- a-SiO$_{2}$ with 4.1 surface OH sites per nm², band of the O-H stretch of OH bonded to Si (2 modes per cell) at the reacting site before the step O-H* + Si(nPr)(OMe)3 → O-Si(OMe)3* + C3H8, cell covering 1.5 square nanometres: DFT-PBEsol (remark: one small patch, and a learned potential made the glass) average interatomic distance in the bonds that stretch 0.970 angstrom
- (0001)-oriented β-Si$_{3}$N$_{4}$ with 6.0 NH$_{2}$ and 6.0 NH surface species per nm², band of the antisymmetric N-H stretch of weakly hydrogen-bonded NH2 bonded to Si (5 modes per cell) at the reacting site before the step Ru(dmbd)(CO)3 → Ru(dmbd)(CO)2* + CO (dmbd = 2,3-dimethylbutadiene), cell covering 1.5 square nanometres: r²SCAN+rVV10 average interatomic distance in the bonds that stretch 1.011 angstrom, Cartesian interatomic force constant along the bond 41.8 eV/Å², length of the H···N hydrogen bond 2.24 angstrom
- pristine Si(001)(2×1), band of the symmetric C-H stretch of CH3 bonded to Ge (one mode per cell) at the reacting site after the step GeH3CH3(g) → GeH2CH3* + H* (at the two atoms of one dimer (bare Si and bare Si)), cell covering 2.4 square nanometres: rev-vdW-DF2 (remark: the product may have lower forms) average interatomic distance in the bonds that stretch 1.101 angstrom
- a-InGaZnO$_{4}$ with 6.9 surface OH sites per nm², band of the O-H stretch of hydrogen-bonded OH bonded to Hf and In (one mode per cell) at the reacting site before the step O-HfCl3* + H2O → O-HfCl2(OH)* + HCl (earlier: HfCl4 binds at O-H and loses Cl as HCl), cell covering 1.2 square nanometres: r²SCAN+rVV10 (remark: one small patch, and a learned potential made the glass; other bonds also changed, which the equation doesn't show) average interatomic distance in the bonds that stretch 1.026 angstrom, Cartesian interatomic force constant along the bond 23.9 eV/Å², length of the H···O hydrogen bond 1.51 angstrom
- hydroxylated α-Al2O3(0001), with 15.3 bridging OH per nm², band of the C-C stretch of CH bonded to two C (mixed with the Si-C stretch of C bonded to two C and Si; bend of CH bonded to two C; the 3rd highest in wavenumber of 3 such; one mode per cell) at the reacting site after the step O-H* + SiPh(OMe)3 → O-SiPh(OMe)2* + MeOH, 1.4 nm² cell: r²SCAN+rVV10 (remark: the product may have lower forms) average interatomic distance in the bonds that stretch 1.399 angstrom, Cartesian interatomic force constant along the bond 30.6 eV/Å², relative weight of the specified vibration in the band 35 %